Sn2Bi2Se5 in No. 164 by HSE06+D3 -> calculated band gap 0.38 eV
CaBaGe in No. 62 by r2SCAN -> calculated band gap 0.47 eV
InAsS4 in No. 82 by HSE06+D3 -> calculated band gap 2.96 eV
Sn3GeTe4 in No. 160 by HSE06 -> calculated band gap 0.33 eV
Cu2HgSiSe2S2 in C2 by HSE06 -> calculated band gap 1.20 eV
CaBiSe2F in P4/nmm by HSE06+D3 -> calculated band gap 0.88 eV
Co3Y2Si in No. 166, spin-restricted by r2SCAN -> calculated band gap 0.00 eV
Ba2MoO5 in P1 by HSE06 -> calculated band gap 3.91 eV
Au2HgGeTe2Se2 in No. 5 by r2SCAN+rVV10 -> calculated band gap 1.14 eV
La4Ba3O9 in No. 146 by an optimally tuned hybrid with spin-orbit coupling -> calculated band gap 4.99 eV
Hf4PbSr23O32 in No. 65 by G0W0 with spin-orbit coupling -> calculated band gap 4.64 eV
ZnCd2MgTe4 in No. 82 by HSE06 -> calculated band gap 2.04 eV
Mo4FeSr5O15 in No. 12 by r2SCAN -> calculated band gap 0.00 eV
Hg4Te3S in No. 121 by r2SCAN -> calculated band gap 0.00 eV
TaSnO3 in No. 5 by HSE06 -> calculated band gap 0.06 eV
BiTbO2Cl2 in No. 99 by HSE06 (remark: 4f levels left out) -> calculated band gap 3.89 eV
Mg2IrSn in F-43m by r2SCAN -> calculated band gap 0.00 eV
BiTi3Te in No. 129 by r2SCAN -> calculated band gap 0.00 eV
Be4CdTe5 in No. 82 by DD-r2SCANH with spin-orbit coupling -> calculated band gap 2.91 eV
Sn5Te6 in No. 12 by r2SCAN+rVV10 -> calculated band gap 0.00 eV
Bi7CoSb24S48 in P1 by HSE06 -> calculated band gap 1.45 eV
Sn8Fe7NiCu16Se32 in No. 8 by HSE06 -> calculated band gap 1.01 eV
Ru2NaGeN in No. 63 by r2SCAN -> calculated band gap 0.00 eV
CaB2C6 in No. 38 by r2SCAN -> calculated band gap 0.71 eV